DFT results

| Compound | Symmetry | Case | Method | Remark | Result |
|---|---|---|---|---|---|
| SSbSc2 | #62 | (001) surface, 6.5 Å film | r2SCAN meta-GGA | - | average nearest-neighbor distance ⟨dNN⟩ 2.500 Å; film thickness (nucleus to nucleus) 5.516 Å; closest atom–atom distance 2.364 Å |
| Hf2InPt2Sb | #122 | (110) surface, 4.5 Å film | r²SCAN+D3(BJ) | doubtful: the gap is so narrow that the bands may be crossed or inverted | computed lowest direct bandgap 0.108 eV |
| Ca4NPd2 | #139 | (100) surface, 11.7 Å film | vdW-DF2 | - | workfunction 3.18 eV |
| FeSb5Ti10 | #5 | neutral Sb monovacancy (V_Sb) (next to 2 Fe and 8 Ti), 32-atom cell | r2SCAN meta-GGA | doubtful | DOS within ~0.4 eV of EF 0.955 states/eV per atom; spin polarisation in the vicinity of the Fermi level -8.95 %; total spin magnetic moment of the cell 0.980 Bohr magnetons; maximum site-projected spin moment 2.017 Bohr magnetons |